Calculated properties

| crystal | symmetry | system | measured | functional | remark | result |
|---|---|---|---|---|---|---|
| Al$_2$Cu$_2$AgNi$_3$ | R3m, no. 160 | on the lattice of Ni3AgCu2Sn2 | - | PBEsol | - | near-Fermi-level density of states (DOS, window half-width ≈ 0.2 eV) 0.607 states/eV per atom |
| Ga$_3$ZnTi$_2$ | Cmmm, no. 65 | -1.5% uniaxial strain along [100], other dimensions held | - | HISS | - | near-Fermi-level density of states (DOS, window half-width ≈ 0.2 eV) 0.268 states/eV per atom |
| Zr$_3$Se$_2$ | I4/mmm, no. 139 | - | - | HSE06+D3(BJ) | without LO-TO splitting | top zone-centre optical mode 265 cm^-1 |
| tetragonal Ba2 Mn1 O6 W1 | #139 | - | - | PET-OMat-S (machine-learned potential) | not the ground state | V/N 14 A^3/atom |
| TaNb$_2$VSi$_4$ | Pmmm, no. 47 | at 12 GPa | - | rSCAN | - | near-Fermi-level density of states (DOS, window half-width ≈ 0.2 eV) 0.521 states/eV per atom |
| CaAu5Ge2 | Immm | - | - | rev-vdW-DF2 | - | near-Fermi-level density of states (DOS, window half-width ≈ 0.2 eV) 0.323 states/eV per atom |
| ZnCu$_2$GeSTe$_3$ | Amm2, no. 38 | at 6 GPa | - | r²SCAN | - | V/N 23 A^3/atom |
| Al$_5$Mn$_2$Mo | I4/mmm, no. 139 | -3% uniaxial strain along [100] | - | SCAN+rVV10 | - | near-Fermi-level density of states (DOS, window half-width ≈ 0.2 eV) 0.453 states/eV per atom; spin polarisation of the electronic states near the Fermi level 16.47 %; highest spin magnetic moment among all atomic sites 2.762 μB |
| C4H4As8 | P21/c | - | - | PBEsol+D3(BJ) | - | calculated band gap 0.4 eV |
| pyrite TiO$_2$ | - | - | TiO2 (anatase, I41/amd): refractive index 2.45 | M06-SX | - | strong-absorption onset (α = 10 μm⁻¹) 4.171 eV; R at 589 nm 21.08 %; n(589 nm) 2.697; imaginary refractive index (589 nm) 0.000; n(193 nm) 1.772; imaginary refractive index (193 nm) 1.604 |
| Mg$_4$CaBaP$_4$ | Cmmm, no. 65 | - | - | HSE06 | - | formation energy per atom -0.9 eV atom⁻¹ |
| Ga$_4$Pb$_4$GeS$_{12}$ | P$\bar{4}$2$_1$c, no. 114 | +3.6% biaxial strain in the (001) plane | - | r2SCAN+rVV10 | - | strain energy 13.08 meV per atom; average in-plane stress (σ$_{xx}$ + σ$_{yy}$)/2 (tensile > 0) 2.310 GPa |
| Pt$_{12}$Cr | Im$\bar{3}$, no. 204 | - | - | SevenNet-l3i5 (machine-learned potential) | not the ground state | incompressibility 190 GPa |
| MoMnBa$_2$O$_6$ | Fm$\bar{3}$m, no. 225 | - | - | HSE06 | - | magnetic moment 0.5 μ_B/atom |
| Sn$_3$AgAu$_3$ | Cm, no. 8 | - | - | r²SCAN | doubtful: it includes the strain energy of another functional's geometry | formation energy per atom 0.0 eV atom⁻¹ |
| C$_{16}$H$_{24}$I$_4$CuN$_2$ | C2, no. 5 | - | - | HSE06+D3 | - | calculated band gap 1.5 eV |